1. gallium zinc oxide (amorphous, 5 Ga per 1 Zn), Ga atom (bonded to 5 O; to 4 O without the defect; 3.07 Å from the defect) at interstitial H (charge +1; as a hydroxyl; nearest metals Ga at 2.3 Å, Ga at 2.4 Å, Ga at 2.7 Å, Ga at 2.9 Å and Ga at 3.0 Å): HSE06 on r²SCAN geometries (remark: such values missed their lab check; a learned potential made the glass) ⁷¹Ga C_Q -26.0 MHz
2. tetragonal (P42/nmc) Hf0.5Zr0.5O2 with Y on 12.5% of the cation sites and W on 6.25% of the cation sites, stress-free, one quasi-random Hf13Zr13Y4W2O64 cell: HSE06 on r²SCAN+rVV10 geometries (remark: not checked against measurements; the tetragonal cell is distorted, and is tetragonal only on average) highest occupied level relative to that of the polar Pca2_1 phase, aligned at the anions -0.14 eV, conduction-band offset relative to the polar Pca21 phase (anion-aligned) 0.49 eV
3. the transition state of the gas-phase ligand exchange TaH2Br3 + SiH4 → TaH3Br2 + SiH3Br, singlet path: ωB97X-D3(BJ) r(Si–Br) for the bond being formed 2.44 angstrom, Mayer bond index for the forming Si-Br bond 0.69
4. gallium zinc oxide (amorphous, 2 Ga per 1 Zn), O atom (neighbours Ga at 1.84 Å (which has 4 O), Ga at 1.86 Å (5 O), Ga at 1.96 Å (5 O)), pristine structure from quench run 8, 1 eV line broadening, absolute energy scale set by the measured peak of ZnO: LAK with a full core hole on r²SCAN geometries (remark: such values missed their lab check; a learned potential made the glass) leading-edge position of the O K-edge XAS at σ_abs = 0.25 Mb 533.10 eV, center of gravity of the O K-edge absorption from 528 to 548 eV 539.04 eV, O K-edge XANES peak energy (peak 1 of 3) 534.9 eV, E_peak (O K-edge XAS, 2nd of 3 peaks) 538.9 eV, E_peak (O K-edge absorption, peak 3 of 3) 544.0 eV
5. pristine (10-10) face of AlN, ordered monolayer of the thiol C11H24S (R-SH → RS* + H*, R = undecyl, H* on a surface anion), molecules packed at 4.32 per nm², 2 to a cell: r²SCAN+rVV10 on rev-vdW-DF2 geometries (remark: this kind of calculation missed its lab check; such changes were mostly too negative) vacuum level shift ΔE_vac on coating, excluding band bending -0.42 eV
6. an N dangling bond (backed by two Si and one Ga) with added H near the interface of Si3N4 on the polar faces of Al0.25Ga0.75N, 1.3 Å into the amorphous Si3N4 from interface 1, the metal face, (0001), of Al0.25Ga0.75N against Si3N4: HSE (remark: one site in one model; a lower structure may be missing; the defect moves or rebonds away from this site; not checked against measurements) binding energy of H referenced to interstitial H (5.7 Å into the amorphous Si3N4), Fermi energy at the CBM of Al0.25Ga0.75N, positive = bound -1.17 eV
7. α-cristobalite SiO2(101) with 4.9 single silanols per nm², reaction O-As(OEt)2* + Sb(SiMe3)3 → O-As(OEt)(Sb(SiMe3)2)* + SiMe3(OEt) (ligand swap with a co-reactant; following O-H* + As(OEt)3 → O-As(OEt)2* + EtOH; the grafted As is bonded to one O of the surface), 1.63 nm² cell: RPBE//r²SCAN+rVV10 (remark: not checked against measurements) energy barrier measured from the adsorbed state 2.33 eV, saddle-point energy relative to the separated reactants 2.57 eV, reverse barrier height with respect to the products in their adsorbed state 2.61 eV, effective energy barrier including the desorption step (largest climb from any state to any later state) 2.57 eV
8. the reaction Ir(C2H4)2(acac)* → Ir(C2H4)(acac)* + C2H4* on Ir(111) precovered with 7.4 O per nm², 1.61 nm² cell, acac: acetylacetonate: RPBE//rev-vdW-DF2 (remark: the clean surface's value is doubtful; it binds differently on the clean surface) coverage-induced shift of the transition-state energy from its clean-surface value, both relative to the gas phase 1.56 eV
9. B1 MgO, Nb_Mg, net magnetization 0 μB (q = +3), 1 μB (q = +2): r²SCAN (remark: from an extrapolated curve; such barriers missed their lab check, and real ones can be far lower) height of the crossing point above the initial-state minimum in the configuration coordinate diagram, electron capture at q = +3 1.48 eV
10. gas-phase ligand exchange Rh(EtCp)(CO)2 + Al(CH3)3 → Rh(CH3)(CO)2 + Al(EtCp)(CH3)2: transition-state theory with Eckart tunneling on PW6B95-D3(BJ)//ωB97X-D3(BJ) (remark: not checked against measurements; one step's saddle wasn't found in DFT) log10 k at 100 °C (high-pressure limit, k in cm³ molecule⁻¹ s⁻¹) -28.9, log10 k at 200 °C (high-pressure limit, k in cm³ molecule⁻¹ s⁻¹) -24.9, log10 k at 300 °C (high-pressure limit, k in cm³ molecule⁻¹ s⁻¹) -23.1, log10 k at 400 °C (high-pressure limit, k in cm³ molecule⁻¹ s⁻¹) -22.0
11. amorphous Ga-Zn oxide (Ga:Zn = 1:1), O atom (neighbours Ga at 1.83 Å (which has 4 O), Ga at 1.83 Å (4 O), Zn at 1.99 Å (4 O)), defect-free, quenched sample 4, 1 eV broadening, energy scale calibrated to ZnO's measured peak: r²SCAN with half a core hole (remark: not checked against measurements; a learned potential made the glass) σ_peak (O K-edge absorption, 1st of 2 peaks) 1.13 Mb, maximum cross-section σ_max of O K-edge absorption peak 2 of 2 1.04 Mb
12. bare Al(111), C atom (bonded to H, 2 C and Co; one of 2 alike) of intact adsorbed CoCp(CO)2, coverage 0.91 per nm²: RPBE ΔSCF on r²SCAN+rVV10 geometries (remark: not checked against measurements; partly dissociated, with a bond stretched by over 18%) core-level C 1s binding-energy shift (relative to C bonded to H, 2 C and Co in gaseous CoCp(CO)2, after adding the adsorbate-free surface's work function) -2.59 eV
13. amorphous In-Zn oxide (In:Zn = 5:1), In atom (bonded to 6 O; 2.61 Å from the defect) at interstitial H (charge -1; as a hydroxyl; nearest metals In at 2.5 Å, In at 2.6 Å, In at 2.6 Å, In at 2.8 Å and In at 2.9 Å): r²SCAN (remark: such values missed their lab check, which had only other elements; a learned potential made the glass; it may ionize in a larger cell; metals trap two of the electrons, and in HSE06 such forms are almost never as stable as charge +1) ¹¹⁵In quadrupolar coupling constant C_Q -119 MHz, electric-field-gradient (EFG) asymmetry η 0.59
14. pristine ruthenium (0001) substrate, surface Ru atom (bonded to 9 Ru, and to Cl and W of the adsorbate; 0.1 Å above the adsorbate-free surface's top heavy atom; one of 2 alike) beside reacted WCl6 (split into Cl4W (on Ru) and 2 × Cl (on Ru)), coverage = 0.99/nm2: RPBE ΔSCF on r²SCAN+rVV10 geometries (remark: its lab check passed, but had no case like this; other products may be lower) Ru 3d5/2 binding energy (referenced to the Fermi level, calibrated to one measured line) 279.75 eV, Ru 3d5/2 CLS relative to the substrate component -0.25 eV
15. reaction Ta((CH3)3CN)(N(CH3)2)(NH)* + H* → Ta((CH3)3CN)(NH)* + HN(CH3)2* on N-terminated ε-TaN(10-11): rev-vdW-DF2 (remark: the saddle is only one stage's, and another may be higher; DFT didn't follow the whole path) Ta-N separation at the saddle point for the dissociating bond 3.50 angstrom, N–H distance in the transition state, forming bond 1.03 angstrom, ν‡ (magnitude of the imaginary frequency, fixed slab) 151 1/cm, net Bader charge of the adsorbate at the transition state -0.55 e, zero-point energy contribution to the forward activation barrier 0.08 eV
16. sapphire (Al2O3), Zr_Al–Si_Al complex, charge -1, spin 1/2, about C1 symmetry, nucleus: Zr with 6 O at 2.10 to 2.23 Å, part of the defect and with the most spin: HSE (remark: not checked against measurements; this charge is never the stable one) ⁹¹Zr quadrupole coupling constant C_Q 28.9 MHz, EFG asymmetry (V_xx − V_yy)/V_zz 0.65
17. indium zinc oxide (amorphous, 1 In per 1 Zn), O atom (neighbours Zn at 1.90 Å (which has 4 O), Zn at 1.98 Å (4 O), Zn at 2.00 Å (4 O), In at 2.13 Å (5 O)), undefected host, quenched structure no. 7: HSE06 ΔSCF on r²SCAN geometries (remark: not checked against measurements; a learned potential made the glass) O 1s binding energy relative to the average for oxygen in the defect-free film 0.03 eV
18. reaction HfH(cyclo[CCHCHCHCH])Cl* → Hf(cyclo[CCHCHCHCH])Cl* + H* on Hf/N-terminated HfN(100): RPBE//rev-vdW-DF2 (remark: this method puts whole depositions too far uphill) energy of reaction with all species adsorbed separately 0.60 eV
19. the reaction Si2H6* + F* → SiH3SiH2* + HF* on Si-terminated PtSi(011) (axes b < a < c) precovered with 5.1 F per nm², 1.58 nm² cell: rev-vdW-DF2 (remark: this method missed its lab check on clean surfaces' barriers; it may split as it lands; the surface itself rearranges; only an estimate, as no saddle converged) ΔE‡ from the separately adsorbed reactants 1.71 eV
20. Mg in the Cu (fcc) Σ7 (111) twist grain boundary, substitutional at Cu site, 2.58 solute atoms/nm²: LAK + Landauer transport (remark: the same calculation in r2SCAN missed its lab check on pure metals' clean boundaries; the solute changed the boundary's structure; may not be converged) impurity-induced excess boundary resistance (resistance × area) 0.009 fΩ m², specific resistance (resistance × area) 0.113 fΩ m², electron reflection coefficient R (mean) 11.2 %, G/A (Landauer) 0.9904 ×10¹⁵ S/m²
21. a Si dangling bond (backed by two Si and one O) with added S near the interface of HfO2 on Si(001), 0.5 Å into the Si from interface 1, the upper (001) face of Si against HfO2: HISS (remark: one site in one model; the site was built around H, so may be tight; a lower structure may be missing; the passivant also bonds to other atoms; not checked against measurements) passivation reaction energy (negative if exothermic) exchanging atoms with orthorhombic S8 (Fermi level at mid-gap of Si) -1.43 eV, passivation energy using H2S, liberating H2, negative when exothermic, with E_F at gap centre of Si -0.93 eV
22. decomposition of surface-bound BHCl2 to surface-bound BCl2 and hydrogen adatom on Rh(100): rev-vdW-DF2 (remark: the saddle is mainly another motion than the bond's breaking; further bonds break past the saddle) B-H separation at the saddle point for the dissociating bond 1.43 angstrom, ν‡ (magnitude of the imaginary frequency, fixed slab) 158 1/cm, net Bader charge of the adsorbate at the transition state -0.24 e, zero-point energy contribution to the forward activation barrier -0.02 eV
23. pristine tantalum (110) substrate, reacted SiH3(NiPr2) (split into C6H14NSi (on Ta) and 3 × H (on Ta)), coverage = 0.81/nm2: r²SCAN on r²SCAN+rVV10 geometries (remark: other products may be lower) work function Φ of the adsorbate/substrate system 4.20 eV
24. an O vacancy with added H near the interface of orthorhombic Hf0.5Zr0.5O2(100) on amorphous SiO2, 1.9 Å into the amorphous SiO2 from interface 1: HSE (remark: one site in one model; the passivant doesn't stay bonded at the defect; not checked against measurements) binding energy (positive if bound) relative to interstitial H 2.8 Å into the amorphous SiO2 (Fermi level at mid-gap of orthorhombic Hf0.5Zr0.5O2) 0.99 eV